First-principles data

Crystal & Space group & Theory & Result \\
\hline
(101̄1)-oriented AlB2-type niobium diboride surface & P6/mmm & r2SCAN & surface energy per unit area 1.8 J/m² \\
Mg₁₅Hf₄₈FeN₁₆ & Fmm2 & PBEsol & E_f -0.7 eV atom⁻¹ \\